Calculations on the Au2PdCs2 (001) surface (space group Immm) with r2SCAN+rVV10 yield a surface energy σ of 0.3 J/m^2.
Calculations on Li2InGaSi2Te2Se6 (space group P1) with r2SCAN+rVV10 yield a volume of 27 Å^3/atom.
With DFT-HSE06, we obtain for CsH3SSe (space group P2_1/m) a volume of 26 Å^3/atom.
With r2SCAN+rVV10, we obtain for Ba3Sn2B3O9Br (space group C222_1) a heat of formation of -2.6 eV/atom.
Calculations on YCsO2 (space group P6_3/mmc) with DFT-r2SCAN yield a density ρ of 5.70 g/cc, a formation energy with respect to competing phases of -41 meV per atom and a cohesive energy per atom of 5.50 eV/atom.
With DFT-r2SCAN, we obtain for AlBe6Zn4Mg4CuTe16 (space group I-4) a density ρ of 4.84 g/cc, a formation energy with respect to competing phases of 42 meV per atom and a cohesive energy per atom of 3.07 eV/atom.
Calculations on BaPaTaO6 (space group P312) with r2SCAN, of the electrons alone, at long wavelengths yield a Δn of 0.302 and a n of 1.940.
Calculations on CuSiO3 (space group P6_3/m) with r2SCAN+U+rVV10 (remark: the magnetic order is undecided) yield a largest local moment of 0.74 μ_B, a spontaneous magnetization of 0.00 T and an energy of the lowest non-ferromagnetic order relative to the ferromagnetic state of -1 meV per magnetic atom.
Calculations on NbTiAlO6 (space group I4) with DFT-PBEsol yield a computed minimum vertical gap between the valence and conduction bands of 3.00 eV.
Calculations on the AgMg3PdP3O12 (010) surface (space group Imma) with r2SCAN+rVV10 yield an electron work function of 6.5 eV.
Calculations on BeV2Ta3Si3 (space group P6_3/mcm) with DFT (LDA) yield a density ρ of 10.28 g/cc, a formation energy with respect to competing phases of 22 meV per atom and a DOS(E_F) of 0.44 per eV per atom.
With DFT-r2SCAN, we obtain for ZrAl (space group Pbam) a mean E_vac for a set of vacancies of 1.93 eV.
With DFT-r2SCAN, we obtain for SmPS4 (space group I4_1/acd) a modulus of rigidity (G) of 23 GPa and a Young modulus of 59 GPa.
Calculations on CdTeO4 (space group Pbcn) with DFT-HSE06 yield a computed band gap E_g of 2.8 eV.
With DFT-HSE06, we obtain for RaO2 (space group I4/mmm) a computed minimum vertical gap between the valence and conduction bands of 4.07 eV.
With DFT-HSE06, we obtain for GaGe2Si15Te2 (space group Cmc2_1) a computed band gap E_g of 0.9 eV.